First-principles data

formula	case	theory	remark	result
interstitial O near the interface of amorphous Al2O3 on amorphous SiO2	5.5 Å into the amorphous Al2O3 from interface 2, bonded to 1 O at charge +2, bonded to 2 Al at charge -2	TASK	one site in one model; the glass itself may hold the carrier; includes a wider rearrangement of the stack; not converged with the cell's size; the same calculation in HSE06 missed its lab check	+1/0 CTL referenced to the VBM of amorphous Al2O3 0.65 eV
O vacancy near the interface of amorphous Al2O3 on monolayer MoS2	a-Al2O3 side, 2.1 Å from interface 1, site with 3 Al nearest neighbors	HSE06+D3(BJ)	one site in one model; one charge is only metastable; a nearby site is lower; a lower state of another sort isn't counted; includes a wider rearrangement of the stack; not converged with the cell's size; an unsure charge correction; a lower structure may be missing; this method missed its lab check	+2/0 CTL referenced to the VBM of amorphous Al2O3 2.99 eV; depth of the (+2/0) defect level below the conduction band edge of amorphous Al2O3 2.44 eV
interstitial O near the Al2O3/Al0.25Ga0.75N(0001) interface	0.5 Å into the Al0.25Ga0.75N from interface 1, the Ga face, (0001), of Al0.25Ga0.75N against Al2O3, bonded to 1 Al + 3 Ga at charge +2, bonded to 1 Al + 2 Ga at charge -2	HSE06 hybrid DFT	one site in one model; includes a wider rearrangement of the stack; the defect moves or rebonds away from this site; this method missed its lab check	+1/0 CTL referenced to the VBM of amorphous Al2O3 1.53 eV; depth of the (+1/0) defect level below the conduction band edge of amorphous Al2O3 3.91 eV
O vacancy near the Al2O3/In-terminated InP(001) interface	4.6 Å into the amorphous Al2O3 from interface 1, the upper cation-terminated (001) face of InP against Al2O3, at a site bonded to 3 Al	HSE06 hybrid DFT	one site in one model; one charge is only metastable; a charge may be bound only by the small cell; a lower structure may be missing; this method missed its lab check	+2/0 CTL referenced to the VBM of amorphous Al2O3 4.18 eV; depth of the (+2/0) defect level below the conduction band edge of amorphous Al2O3 1.26 eV
interstitial O near the interface of Al2O3 on Ge(001)	0.5 Å into the Ge from interface 2, the lower (001) face of Ge against Al2O3, bonded to 3 Ge at charge 0, bonded to 1 Al + 2 Ge at charge -2	HSE06 hybrid DFT	one site in one model; one charge is only metastable; includes a wider rearrangement of the stack; the defect moves or rebonds away from this site; not converged with the cell's size; its depth differs with its charge; this method missed its lab check	-1/-2 CTL referenced to the VBM of amorphous Al2O3 3.08 eV; depth of the (-1/-2) defect level below the conduction band edge of amorphous Al2O3 2.36 eV
As vacancy near the Al2O3/Ga-terminated GaAs(001) interface	distance into GaAs from interface 1 of 7.6 Å, interface 1 being the upper (001) face of GaAs with cation termination, against Al2O3, neighbours 4 Ga	HSE06 hybrid DFT	one site in one model; one charge is only metastable; this method missed its lab check	+2/+1 CTL referenced to the VBM of amorphous Al2O3 2.40 eV; depth of the (+2/+1) defect level below the conduction band edge of amorphous Al2O3 3.04 eV